In experiments on unstrained LiBiO3 (Pccn), the band gap is 1.63 eV.
Q: What does WC give for LiBiO3 in R-3c (on the lattice of LiNbO3)?
A: The theoretical smallest direct gap is 1.409 eV.

Task: estimate the HSE06 result for Au$_{6}$CdZrSe$_{6}$ in R3, No. 146 (+1.5% biaxial strain in the (0001) plane, other dimensions held).
Answer: theoretical smallest direct gap 1.404 eV